DFT results

With r2SCAN+rVV10, we obtain for the reaction OH* + PhPO3H2 → C6H6O3P* + H2O (PhPO3H2 = phenylphosphonic acid) on methyl-terminated amorphous SiO$_{2}$ with residual OH (2.8 Si-CH$_{3}$ and 1.4 OH per nm²), a model of SiOCH (1.45 nm² cell) (remark: not checked against measurements; one patch of a glass that a learned potential made; the slab may have a lower form) a reaction energy (from the separated reactants to the separated products) of -0.54 eV.

Calculations on the etch step (*Si)SiF3 + *Si-F → *Si + *Si + SiF4(g) (SiF4 leaving, with a neighbour's F; once the site has reacted with 2 F2) on Si(111) terminated with one F per outermost Si atom (1.15 nm² cell) with RPBE//r2SCAN+rVV10 (remark: r2SCAN+rVV10 missed its lab check on desorption; an adsorbed atom starts beneath the surface) yield a reaction energy (to the separated products) of -1.37 eV and a desorption energy of the gaseous product of -0.23 eV.

With r2SCAN+rVV10//rev-vdW-DF2, we obtain for the elementary step COH* + * → CO* + H* on tetragonal WSi$_{2}$(112) with Si termination (remark: not checked against measurements) a reaction energy (each species adsorbed separately) of -0.50 eV.

Calculations on decomposition of adsorbed CH$_{3}$CH to adsorbed CH$_{3}$ and adsorbed CH on the Co(0001) surface with optB88-vdW//rev-vdW-DF2 (remark: not checked against measurements) yield a reaction energy (each species adsorbed separately) of -0.11 eV.